HISS predicts that nitrogen substituting for oxygen in ZrSiO4 (space group No. 141) (net spin 1 μB at charge +4 and 2 μB at charge +3) (remark: it has rearranged away from the named sites; the same atoms are lower as another defect; one charge is never the lowest (negative U); one vibration describes it poorly; the carrier changes its orbital on the way; such barriers missed their lab check, and real ones can be far lower) has a classical hole trapping barrier from configuration-coordinate potential energy curves, defect charge +3 before capture of 0.60 eV. r²SCAN+rVV10 predicts that the band of the C-H stretch of CH bonded to two C and Pt (2 modes per cell) at the reacting site after the step Pt(MeCp)Me3 → Pt(MeCp)Me2* + Me* on bare Ir(111) surface (1.0 nm² cell) (remark: such values missed their lab check in r2SCAN+rVV10; other bonds also changed, which the equation doesn't show; the product may have lower forms) has a lower end of the band's harmonic frequency range of 3181 cm-1 and a harmonic wavenumber of the highest mode in the band of 3198 cm-1. r²SCAN+rVV10 gives a Cl atom (bonded to C of the surface) of reacted BCl3 (split into BCl2 (on C) and Cl (on C)) on bare (100) face of diamond, reconstructed 2×1 with symmetric dimers (coverage 0.99 per nm²) (remark: other products may be lower) a chlorine–carbon bond distance to the surface of 1.79 angstrom and a z − z(top heavy atom of the adsorbate-free surface) of 1.8 angstrom. RPBE//rev-vdW-DF2 gives the reaction Ti(cyclo[CCHCHCHCHCH])* → Ti* + cyclo[CCHCHCHCHCH]* on Si/Ti-terminated Ti5Si3(0001) (remark: the program warned about an electronic state; no saddle, and the path may rise further) a maximum energy along the proposed reaction path, relative to the adsorbed reactant of 0.69 eV. r²SCAN gives an O atom (bonded to 1 In and 3 Zn; 2.90 Å from the defect) at an O vacancy (charge +2; the missing O was bonded to 1 In and 3 Zn; nearest metals Zn at 2.1 Å, Zn at 2.1 Å, In at 2.5 Å, Zn at 2.8 Å and In at 3.3 Å) in amorphous In-Zn oxide (In:Zn = 1:3) (remark: such values missed their lab check; a learned potential made the glass) a ¹⁷O quadrupolar coupling constant C_Q of -1.87 MHz and an asymmetry parameter of the nuclear quadrupole interaction of 0.62. r²SCAN-D4/SMD//B3LYP-D4 predicts that the cleavage of the silicon–bromine bond by aqueous F⁻ on a halogen-etched silicon surface modeled as a Si(SiH3)3–Br cluster (1 further explicit water, etchant at 1 mol/L, associative path) (remark: this method missed its lab check; with so few waters the separated reactants lie too high, so the etchant seems too reactive) has a Gibbs free energy of the reactant complex relative to the separated reactants at 25 °C of 21.7 kJ mol⁻¹, a relative Gibbs energy of the intermediate adduct (25 °C, separated reactants taken as zero) of -71.7 kJ mol⁻¹ and a Gibbs free energy of the product complex relative to the separated reactants at 25 °C of -76.9 kJ mol⁻¹. LAK on r²SCAN geometries predicts that a Zn atom (bonded to 5 O; 3.02 Å from the defect) at an O vacancy holding one H (charge -1; as H on metal; the missing O was bonded to 1 In, 1 Ga and 2 Zn; nearest metals Ga at 1.8 Å, Zn at 1.8 Å, In at 2.4 Å, Zn at 2.4 Å and Ga at 2.6 Å) in amorphous In-Ga-Zn-O (In:Ga:Zn = 3:2:1) (remark: such values missed their lab check; a learned potential made the glass; it may ionize in a larger cell; metals trap two of the electrons, and in HSE06 such forms are almost never as stable as charge +1) has a C_Q(⁶⁷Zn) of -8.6 MHz. PBEsol predicts that the band of the C-H stretch of CH3 bonded to N (the lower in wavenumber of 2 such; one mode per cell) at the reacting site after the step Hf(NEtMe)4 → Hf(NEtMe)3* + NEtMe* on p(2×2) buckled-dimer reconstruction of clean Ge(100) (1.3 nm² cell) (remark: another conformer than in r2SCAN+rVV10; the product may have lower forms) has an ω_harm of 2920 cm-1.